Simulation summary

Within PBE0-D3(BJ)//ωB97X-D3(BJ), the gas-phase dissociative ionization e⁻ + SeMe(NiPr2) → Se(NiPr2) + CH3⁺ + 2 e⁻ (remark: not checked against measurements) is found to have a thermochemical threshold energy at 0 K of 12.06 eV.
Within PBE0-D3(BJ)//ωB97X-D3(BJ), the gas-phase ion-pair formation e⁻ + PdCp2 → PdCp⁺ + Cp⁻ + e⁻ (remark: not checked against measurements; a ground state's spin is unsure) is found to have a thermochemical threshold energy at 0 K of 7.59 eV.
the gas-phase ion-pair formation e⁻ + La(NH2)(NMe2)2 → La(NMe2)2⁺ + NH2⁻ + e⁻ was studied in CCSD(T)//ωB97X-D3(BJ) (remark: not checked against measurements), where its thermochemical threshold energy at 0 K equals 7.83 eV.
Within CCSD(T)//ωB97X-D3(BJ), the gas-phase dissociative ionization e⁻ + P(NMe2)2 → P(NMe2) + NMe2⁺ (rearranged) + 2 e⁻ (remark: not checked against measurements; spin-contaminated) is found to have a thermochemical threshold energy at 0 K of 8.49 eV.
the gas-phase dissociative ionization e⁻ + SeCl(OSiMe3) → Se(OSiMe3)⁺ + Cl + 2 e⁻ was studied in ωB97M-V//ωB97X-D3(BJ) (remark: not checked against measurements), where its thermochemical threshold energy at 0 K equals 10.69 eV.
the gas-phase ion-pair formation e⁻ + SeH(hmds) → Se(hmds)⁺ + H⁻ + e⁻ (hmds: bis(trimethylsilyl)amido) was studied in PBE0-D3(BJ)//ωB97X-D3(BJ) (remark: not checked against measurements; a ground state's spin is unsure), where its thermochemical threshold energy at 0 K equals 9.43 eV.
the gas-phase dissociative electron attachment e⁻ + Ti(SiH3)(NMe2)3 → Ti(SiH3)(NMe2)2 + NMe2⁻ was studied in PBE0-D3(BJ)//ωB97X-D3(BJ) (remark: not checked against measurements), where its thermochemical threshold energy at 0 K equals 3.06 eV.
Within B2GP-PLYP-D3(BJ)//ωB97X-D3(BJ), the gas-phase dissociative ionization e⁻ + SbCl2(NEt2) → SbCl(NEt2) + Cl⁺ + 2 e⁻ (remark: not checked against measurements) is found to have a thermochemical threshold energy at 0 K of 16.35 eV.